| Crystal | Space group | System | Functional | Remark | Conduction-band effective mass [m0] | experiment |
|---|---|---|---|---|---|---|
| YInGaN3 | C2/m | on the lattice of YInAlN3 | DFT (r2SCAN) | - | 0.15 | - |
| cubic O2Ti | #227 | -2.4% (001) biaxial strain | GFN1-xTB (tight binding) | - | 1.75 | unstrained O2Ti (anatase, I41/amd): electron mass 1 m_e (approximate) |
| rhombohedral Pb4S5Sb2Te2 | #166 | - | DFT (r2SCAN) | - | 0.13 | - |
| monoclinic AlCu2InO4 | #10 | at the lattice parameters of ScCu2InO4 | DFT (PBE) | - | 0.52 | - |
| monoclinic Cu2InO4Y | #12 | - | DFT (LDA) | - | 0.52 | - |
| Sc3In2AlN6 | C2/m | - | GLLB-SC | - | 0.64 | - |
| trigonal Cd2Mg6S5Se3 | #156 | - | DFT (PBEsol) | - | 0.21 | - |
| rhombohedral Li2O6WZr | #146 | -0.5% (0001) biaxial strain | vdW-DF-cx | doubtful: the result may have an error that comes from the set-up or the analysis | 1.23 | - |
| SnSiO4 | Pc | - | DFT (PBEsol) | - | 0.58 | - |
| RbLaS2 | R-3m | - | DFT (PBE) | - | 0.66 | - |
| tetragonal BrFNa | #139 | - | DFT (LDA) | - | 0.60 | - |
| rhombohedral AlGaO6Sc2 | #146 | applied [0001]–[1-100] shear of +0.75% | DFT (PBEsol) | doubtful | 2.37 | - |